DFT results

At the PBEsol level, the (110) surface of Ti3Cr3O (space group Fd-3m) (no spin) shows a specific surface energy of 2.72 J m⁻².